Relaxed structures from a DFT study of WOCl4 adsorbed on bare monoclinic ZrO2(-111)

They can include metastable forms and reference structures, such as a clean host or a free molecule. Learned potentials proposed many of the starting structures, and made any amorphous part.

A slab (Cl4O73WZr36), relaxed in r2SCAN+rVV10 with the first 36 atoms held:
114
Lattice="11.9703 0 0 -4.9808 11.1149 0 0 0 30" pbc="T T F"
O 8.003 3.232 5
O 2.352 6.937 5
O -3.298 10.642 5
O 10.682 0.442 5.446
O 5.032 4.147 5.446
O -0.619 7.852 5.446
O 4.436 0.532 5.537
O -1.214 4.237 5.537
O 5.106 7.942 5.537
O 8.232 0.659 5.926
Zr 9.528 2.347 5.899
O 2.582 4.364 5.926
Zr 3.877 6.052 5.899
O -3.069 8.069 5.926
Zr -1.773 9.757 5.899
O 1.8 2.027 6.142
O 8.12 5.732 6.142
O 2.47 9.437 6.142
Zr 3.832 2.599 6.155
Zr -1.819 6.304 6.155
Zr 4.501 10.009 6.155
Zr 6.307 0.128 6.431
Zr 0.589 0.353 6.428
Zr 0.657 3.833 6.431
Zr 6.909 4.058 6.428
Zr 6.976 7.538 6.431
Zr 1.258 7.763 6.428
O 5.876 2.143 6.948
O 0.226 5.848 6.948
O 6.546 9.553 6.948
O -0.562 2.257 7.149
O 5.758 5.962 7.149
O 0.108 9.667 7.149
O 8.593 3.098 7.498
O 2.943 6.803 7.498
O -2.708 10.508 7.498
O 3.773 2.956 8.14
O -1.887 6.629 8.133
O 4.441 10.358 8.141
O 6.696 0.211 8.516
O 1.038 3.909 8.522
O 7.356 7.624 8.505
O 0.246 0.314 8.739
O 6.562 4.004 8.735
O 0.913 7.712 8.732
Zr 5.537 2.071 9.052
Zr -0.096 5.773 9.058
Zr 6.204 9.478 9.051
O 4.26 0.47 9.211
O 4.917 7.886 9.223
Zr -0.291 2.295 9.336
O -1.384 4.169 9.286
Zr 6.05 5.999 9.284
Zr 0.399 9.696 9.289
Zr 8.613 3.597 9.514
Zr 2.958 7.295 9.532
Zr -2.679 10.995 9.478
O 9.723 1.721 9.576
O 4.101 5.428 9.591
O -1.569 9.139 9.555
Zr -2.856 7.544 9.741
Zr 8.449 0.118 9.764
Zr 2.807 3.864 9.763
O 1.802 1.886 10.067
O 8.101 5.586 10.068
O 2.456 9.283 10.078
O 7.301 1.98 10.308
O 1.655 5.682 10.296
O -4.007 9.396 10.287
O -1.082 6.723 10.619
O 4.568 2.95 10.667
O 5.258 10.388 10.672
O 6.07 6.526 11.295
O 0.406 10.16 11.318
O -0.276 2.602 11.414
O -2.407 11.038 11.611
O 8.935 3.627 11.683
O 3.216 7.308 11.695
O -3.192 7.479 11.83
O 8.097 0.02 11.853
O 2.45 3.732 11.862
Zr 1.536 1.734 12.208
Zr 7.685 2.026 12.39
Zr 7.723 5.558 12.361
Zr 2.108 9.207 12.381
Zr -3.62 9.471 12.383
Zr 2.017 5.727 12.481
O 6.56 3.853 12.615
O 0 5.133 12.571
Zr -1.148 7 12.604
Zr 4.53 3.29 12.655
O 0.874 7.524 12.699
Zr 5.192 10.711 12.661
O 0.278 0.192 12.786
O 6.434 8.947 12.85
O 5.786 1.514 12.92
Zr -1.315 3.612 12.933
Zr 5.123 7.249 12.901
Zr -0.498 10.921 12.929
O 9.581 1.604 13.226
O 4.006 5.315 13.179
O 3.327 1.685 13.278
O -2.373 5.505 13.285
O -1.746 9.084 13.251
O 3.991 9.152 13.343
O 6.656 6.378 13.793
O 1.025 10.044 13.809
O 0.656 2.8 13.916
Cl 1.506 5.446 15.134
Cl -1.537 3.705 15.495
O 2.719 2.764 15.749
W 1.053 3.023 15.708
Cl 0.373 0.917 16.269
Cl 0.729 3.859 17.819

A slab (Cl4O73WZr36), relaxed in r2SCAN+rVV10 with the first 36 atoms held:
114
Lattice="11.9703 0 0 -4.9808 11.1149 0 0 0 30" pbc="T T F"
O 8.003 3.232 5
O 2.352 6.937 5
O -3.298 10.642 5
O 10.682 0.442 5.446
O 5.032 4.147 5.446
O -0.619 7.852 5.446
O 4.436 0.532 5.537
O -1.214 4.237 5.537
O 5.106 7.942 5.537
O 8.232 0.659 5.926
Zr 9.528 2.347 5.899
O 2.582 4.364 5.926
Zr 3.877 6.052 5.899
O -3.069 8.069 5.926
Zr -1.773 9.757 5.899
O 1.8 2.027 6.142
O 8.12 5.732 6.142
O 2.47 9.437 6.142
Zr 3.832 2.599 6.155
Zr -1.819 6.304 6.155
Zr 4.501 10.009 6.155
Zr 6.307 0.128 6.431
Zr 0.589 0.353 6.428
Zr 0.657 3.833 6.431
Zr 6.909 4.058 6.428
Zr 6.976 7.538 6.431
Zr 1.258 7.763 6.428
O 5.876 2.143 6.948
O 0.226 5.848 6.948
O 6.546 9.553 6.948
O -0.562 2.257 7.149
O 5.758 5.962 7.149
O 0.108 9.667 7.149
O 8.593 3.098 7.498
O 2.943 6.803 7.498
O -2.708 10.508 7.498
O 3.777 2.953 8.135
O -1.874 6.656 8.138
O 4.442 10.379 8.139
O 6.701 0.215 8.516
O 1.042 3.917 8.515
O 7.362 7.628 8.51
O 0.244 0.312 8.742
O 6.559 4.005 8.735
O 0.914 7.717 8.739
Zr 5.547 2.063 9.047
Zr -0.106 5.779 9.05
Zr 6.195 9.494 9.074
O 4.253 0.469 9.196
O -1.397 4.178 9.214
O 4.914 7.881 9.185
Zr -0.293 2.301 9.318
Zr 6.048 6.007 9.28
Zr 0.405 9.71 9.294
Zr 8.612 3.614 9.505
Zr 2.968 7.318 9.521
Zr -2.676 10.982 9.485
O 9.741 1.738 9.619
O 4.091 5.43 9.596
O -1.552 9.126 9.587
Zr 2.814 3.857 9.736
Zr 8.478 0.11 9.792
Zr -2.856 7.538 9.755
O 1.796 1.876 10.053
O 8.093 5.604 10.052
O 2.449 9.302 10.082
O 7.305 1.982 10.303
O 1.643 5.682 10.295
O -3.989 9.388 10.29
O 4.562 2.941 10.659
O -1.083 6.645 10.675
O 5.213 10.336 10.676
O 6.059 6.533 11.293
O 0.421 10.223 11.319
O -0.223 2.805 11.374
O 8.921 3.693 11.65
O 3.242 7.326 11.649
O -2.362 11.053 11.636
O 2.45 3.741 11.833
O -3.199 7.473 11.845
O 8.114 0.047 11.906
Zr 1.543 1.742 12.179
O 0.223 0.185 12.446
Zr 7.664 2.075 12.363
Zr 7.727 5.58 12.356
Zr 2.02 5.744 12.381
Zr 2.114 9.234 12.376
Zr -3.632 9.477 12.387
Zr 4.512 3.321 12.642
O 6.537 3.885 12.592
Zr -1.136 7.019 12.653
O 0.887 7.546 12.653
Zr 5.178 10.733 12.776
O 5.767 1.547 12.938
Zr -1.317 3.596 12.913
Zr 5.12 7.277 12.903
O 6.44 8.946 12.869
Zr -0.493 10.95 12.939
O 0.125 5.16 12.951
O 9.558 1.752 13.161
O 3.899 5.348 13.25
O -1.714 9.044 13.224
O 3.307 1.768 13.288
O -2.353 5.479 13.312
O 3.972 9.113 13.335
O 6.641 6.368 13.791
O 1.015 10.047 13.812
O 0.387 2.391 13.91
Cl 5.678 11.111 15.286
Cl 1.873 0.09 15.449
W 0.531 1.986 15.707
Cl -1.367 3.556 15.656
O 1.794 3.026 16.11
Cl -0.169 1.595 17.851

A slab (Cl4O73WZr36), relaxed in r2SCAN+rVV10 with the first 36 atoms held:
114
Lattice="11.9703 0 0 -4.9808 11.1149 0 0 0 30" pbc="T T F"
O 8.003 3.232 5
O 2.352 6.937 5
O -3.298 10.642 5
O 10.682 0.442 5.446
O 5.032 4.147 5.446
O -0.619 7.852 5.446
O 4.436 0.532 5.537
O -1.214 4.237 5.537
O 5.106 7.942 5.537
O 8.232 0.659 5.926
Zr 9.528 2.347 5.899
O 2.582 4.364 5.926
Zr 3.877 6.052 5.899
O -3.069 8.069 5.926
Zr -1.773 9.757 5.899
O 1.8 2.027 6.142
O 8.12 5.732 6.142
O 2.47 9.437 6.142
Zr 3.832 2.599 6.155
Zr -1.819 6.304 6.155
Zr 4.501 10.009 6.155
Zr 6.307 0.128 6.431
Zr 0.589 0.353 6.428
Zr 0.657 3.833 6.431
Zr 6.909 4.058 6.428
Zr 6.976 7.538 6.431
Zr 1.258 7.763 6.428
O 5.876 2.143 6.948
O 0.226 5.848 6.948
O 6.546 9.553 6.948
O -0.562 2.257 7.149
O 5.758 5.962 7.149
O 0.108 9.667 7.149
O 8.593 3.098 7.498
O 2.943 6.803 7.498
O -2.708 10.508 7.498
O 3.774 2.955 8.134
O -1.877 6.663 8.141
O 4.448 10.387 8.135
O 6.698 0.218 8.514
O 1.045 3.916 8.513
O 7.366 7.629 8.512
O 0.242 0.309 8.739
O 6.561 4.012 8.729
O 0.914 7.72 8.745
Zr 5.541 2.064 9.046
Zr -0.109 5.781 9.045
Zr 6.212 9.483 9.069
O 4.251 0.47 9.201
O -1.397 4.174 9.196
O 4.914 7.883 9.17
Zr -0.287 2.294 9.3
Zr 6.045 6.009 9.281
Zr 0.398 9.717 9.312
Zr 8.61 3.622 9.495
Zr 2.966 7.325 9.522
Zr -2.683 10.976 9.496
O 9.75 1.732 9.632
O 4.09 5.435 9.603
O -1.55 9.124 9.593
Zr 2.81 3.858 9.739
Zr 8.464 0.117 9.769
Zr -2.862 7.548 9.776
O 1.797 1.874 10.067
O 8.09 5.607 10.06
O 2.447 9.312 10.084
O 7.303 1.989 10.295
O 1.643 5.687 10.297
O -3.989 9.391 10.303
O 4.572 2.959 10.649
O -1.093 6.622 10.674
O 5.188 10.302 10.662
O -0.202 2.85 11.347
O 6.066 6.56 11.292
O 0.432 10.246 11.337
O 8.94 3.684 11.618
O 3.259 7.342 11.648
O -2.352 11.056 11.641
O 2.453 3.746 11.835
O 8.141 0.074 11.895
O -3.211 7.481 11.873
Zr 1.563 1.733 12.204
O 0.174 0.227 12.315
Zr 7.665 2.082 12.364
Zr 7.739 5.602 12.365
Zr 2.039 5.747 12.385
Zr 2.106 9.251 12.382
Zr -3.588 9.504 12.466
Zr 4.535 3.347 12.626
O 6.561 3.902 12.576
Zr -1.108 6.997 12.647
O 0.916 7.536 12.656
Zr 5.195 10.735 12.686
Zr -1.31 3.592 12.821
Zr 5.125 7.299 12.895
O 6.452 8.989 12.889
O 5.792 1.561 12.954
O 0.153 5.135 12.988
Zr -0.515 10.95 12.989
O -1.575 8.964 13.09
O 3.352 1.81 13.245
O 9.562 1.794 13.23
O 3.92 5.369 13.244
O -2.34 5.438 13.327
O 3.987 9.147 13.338
O 6.645 6.39 13.793
O 1.035 10.065 13.827
O 0.308 2.368 13.939
Cl -2.973 10.834 14.741
Cl 10.793 0.058 15.351
W 0.262 1.967 15.737
Cl 2.156 3.242 16.032
O -0.954 3.034 16.209
Cl 0.776 0.889 17.699
